Calculated properties

Q: What does r²SCAN+U give for Ni2GaO2(BO3) (Pbam)?
A: The energy of formation is -1.94 eV per atom.